First-principles data

When Ti3MoSi4 in Cmc2_1, orthorhombic is calculated with DFT-HSE06, the density of states N(E) averaged over approximately E_F ± 0.4 eV is 0.455 states/eV per atom.
When LaLiIn5 in P4/mmm, tetragonal is calculated with DFT-PBEsol, the density of states N(E) averaged over approximately E_F ± 0.4 eV is 0.434 states/eV per atom.
We ran DFT-HSE06 on La2Au4CuGa3 in P-4m2, tetragonal and found that its density of states N(E) averaged over approximately E_F ± 0.4 eV is 0.435 states/eV per atom.
When Vac_Te⁰ (site 1 of 2) in Sc6Te3SeS2 in C2/m, monoclinic (36-atom cell) is calculated with r2SCAN+SOC, the density of states N(E) averaged over approximately E_F ± 0.4 eV is 0.512 states/eV per atom.
We ran DFT-HSE06 on infinite-layer CaCuO2 and found that its density of states N(E) averaged over approximately E_F ± 0.4 eV is 0.142 states/eV per atom.
We ran r2SCAN+SOC on a two-dimensional crystal of Ta2Se and found that its density of states N(E) averaged over approximately E_F ± 0.4 eV is 0.558 states/eV per atom.
We ran r2SCAN+D3(BJ) on In_Ta in TaS2 in R-3m, rhombohedral (14.3% In) (remark: doubtful: the cells may differ in a second way, such as a distortion that only some of them made, so their differences needn't come from the stated change) and found that its density of states N(E) averaged over approximately E_F ± 0.4 eV is 0.319 states/eV per atom.
We ran MS0 on anti-Th3P4-type Yb4As3 and found that its density of states N(E) averaged over approximately E_F ± 0.4 eV is 0.606 states/eV per atom.
When Cu3SbS4 in Pmn21 is calculated with DFT (LDA), the density of states N(E) averaged over approximately E_F ± 0.4 eV is 0.274 states/eV per atom.
When Pd8Cu3 in C2/m, monoclinic is calculated with DFT (LDA), the density of states N(E) averaged over approximately E_F ± 0.4 eV is 1.261 states/eV per atom.
When Li_Ag in AgCu7 in Cmmm, orthorhombic (1 in 4) is calculated with BEEF-vdW, the density of states N(E) averaged over approximately E_F ± 0.4 eV is 0.284 states/eV per atom.
We ran DFT-r2SCAN on Fe_Mo in Nb2MoRu in Fm-3m, cubic (1 in 8) and found that its density of states N(E) averaged over approximately E_F ± 0.4 eV is 0.484 states/eV per atom, its near-E_F spin polarization is 3.57 %, its total spin magnetic moment of the cell is 2.016 Bohr magnetons and its highest spin moment of any atom is 2.380 Bohr magnetons.
When Nb4ZnSi in P4/mcc, tetragonal is calculated with DFT-HSE06, the density of states N(E) averaged over approximately E_F ± 0.4 eV is 0.539 states/eV per atom.
When Fe_Co (next to 5 Si and 3 V) in VCo2Si3 in R3m, rhombohedral (1 in 8) is calculated with DFT-HSE06, the density of states N(E) averaged over approximately E_F ± 0.4 eV is 0.347 states/eV per atom.
We ran DFT-r2SCAN on KNa2NiO2 in I4/mmm, tetragonal (remark: doubtful: the average over energy may be far from the value at the Fermi level itself, and can even change the other way) and found that its density of states N(E) averaged over approximately E_F ± 0.4 eV is 0.452 states/eV per atom.
We ran DFT-HSE06 on C_S in TiS in P6_3/mmc, hexagonal (1 in 18) and found that its density of states N(E) averaged over approximately E_F ± 0.4 eV is 0.342 states/eV per atom.